DFT results

Hf4ZnN3 (P63/mmc), F substituting for N (site 2 of 2), 1 in 18 by PET-MAD-S 1.6 (machine-learned potential) -> substitutional energy 1.2 eV
gamma-Li₃PS₄, Br-on-S substitution (Br_S) (site 2 of 3), 1 out of 16 by r²SCAN+D3(BJ)-ATM -> substitutional energy 0.5 eV
HfZr3C4 (R-3m), N substituting for C (next to 6 Zr), 1 in 16 by PBEsol -> substitutional energy -2.4 eV
PtV₇ (Im3̄m), Pd-on-Pt substitution (Pd_Pt), 1 out of 4 by PBEsol -> substitutional energy 1.3 eV
C₂Hf₄SbTe (P6̄m2), B-on-C substitution (B_C), 1 out of 8 by PBEsol -> substitutional energy 0.4 eV
O₄Pb₃ (Pbam), B-on-O substitution (B_O) (4-fold site), 1 out of 16 by MACE-MPA-0 (machine-learned potential) -> substitutional energy 5.8 eV
MoV₃W₃ (P1̄), Fe-on-Mo substitution (Fe_Mo), 1 out of 4 by BEEF-vdW (remark: doubtful: it includes the strain energy of another functional's geometry) -> substitutional energy 0.4 eV
Pb₄Se₂SnTe₃ (C2/m), I-on-Te substitution (I_Te) (site 2 of 2), 1 out of 9 by PBEsol -> substitutional energy -0.1 eV
As₂Pd₇Te₂Zn (C2/m), In-on-Pd substitution (In_Pd) (6-fold site), 1 out of 28 by PET-OMat-S (machine-learned potential) -> substitutional energy 0.7 eV
CuO₄Y₂ (Cmce), Zr-on-Y substitution (Zr_Y), 1 out of 8 by r²SCAN -> substitutional energy -1.0 eV
InAlSb2 (Pm), Ga substituting for In (site 3 of 3), 1 in 12 by PBEsol -> substitutional energy -0.1 eV
SrY3Zn4 (P4/mmm), La substituting for Sr, 1 in 4 by r²SCAN -> substitutional energy -0.4 eV
CuSb₂Ti₅ (C2/c), Li-on-Cu substitution (Li_Cu), 1 out of 4 by PET-OMat-S (machine-learned potential) -> substitutional energy 1.1 eV
Al₃Mg₃Zn (P6₃/m), Hg-on-Al substitution (Hg_Al), 1 out of 12 by LDA (remark: doubtful: it includes the strain energy of another functional's geometry) -> substitutional energy -0.7 eV
Al₃GaP₂Sb₂ (Cm), Si-on-P substitution (Si_P) (next to 2 Al and 2 Ga), 1 out of 12 by MACE-MPA-0 (machine-learned potential) -> substitutional energy 1.4 eV
omega-B₂W, Ga-on-W substitution (Ga_W), 1 out of 16 by r²SCAN -> substitutional energy 3.1 eV
Bi₃InSe₆ (Cmc2₁), Sn-on-In substitution (Sn_In), 1 out of 4 by optB88-vdW (remark: doubtful: it includes the strain energy of another functional's geometry) -> substitutional energy 0.7 eV
AgO₅PZr (C2/c), As-on-P substitution (As_P), 1 out of 4 by r²SCAN -> substitutional energy 3.9 eV
PdSi₃Sr (I4mm), As-on-Si substitution (As_Si) (5-fold site), 1 out of 27 by r²SCAN -> substitutional energy -0.3 eV
NbTi2SiC4 (P3m1), Ge substituting for C (next to 3 Si and 1 Ti), 1 in 16 by r²SCAN+SOC (remark: doubtful: it includes the strain energy of another functional's geometry) -> substitutional energy 1.6 eV
Cu₂S₄SnZn (I4̄2m), Pd-on-Sn substitution (Pd_Sn), 1 out of 4 by WC (remark: doubtful: it includes the strain energy of another functional's geometry) -> substitutional energy 1.5 eV
AlCoGa₄ (I4/mcm), Zn-on-Al substitution (Zn_Al), 1 out of 4 by LDA (remark: doubtful: it includes the strain energy of another functional's geometry) -> substitutional energy 0.5 eV
PdSiTi (Pnma), Al-on-Si substitution (Al_Si), 1 out of 8 by HSE06 (remark: doubtful: it includes the strain energy of another functional's geometry) -> substitutional energy 1.0 eV
O₉Sc₄Sr₃ (R3), La-on-Sc substitution (La_Sc) (site 2 of 4), 1 out of 8 by r²SCAN (remark: doubtful) -> substitutional energy 1.0 eV